Simulation summary

formula  case  method  Wiberg bond order from Mn to the ligand's O on N  Wiberg bond order from Mn to the ligand's amine N  lowest Wiberg bond order from Mn to water  highest Wiberg bond order from Mn to water
aqueous species Mn(NH2OH)2(H2O)4²⁺  octahedral, sextet, ligand bound by 1 O on N and 1 amine N, protonated at O on N and amine N; ligand, in any protonation state: hydroxylamine  ωB97M-V/SMD//B3LYP-D4 with no outer waters  0.20  0.18  0.13  0.15